First-principles data

r2SCAN run on tetragonal F2H4LiSrY (I4mm, tetragonal) finished: formation energy = -1.63 eV/atom
r2SCAN run on monoclinic Ga2GeN4Zn (Pc, monoclinic) finished: formation energy = -0.49 eV/atom
r2SCAN+U run on monoclinic InO18V7 (C2, monoclinic) finished: formation energy = -2.28 eV/atom
r2SCAN+rVV10 run on cubic AuSnTe (P2_13, cubic) finished: formation energy = -0.20 eV/atom
r2SCAN+rVV10 run on rhombohedral CdGe7Te8 (R3m, rhombohedral) finished: formation energy = -0.08 eV/atom
r2SCAN run on hexagonal GeNbTaV3 (P6_3mc, hexagonal) finished: formation energy = -0.28 eV/atom
r2SCAN run on rhombohedral BiNiO21Pb6Si6Tl (R32, rhombohedral) finished: formation energy = -2.14 eV/atom
r2SCAN+rVV10 run on HgBeTe2 (Pmc21) finished: formation energy = -0.28 eV/atom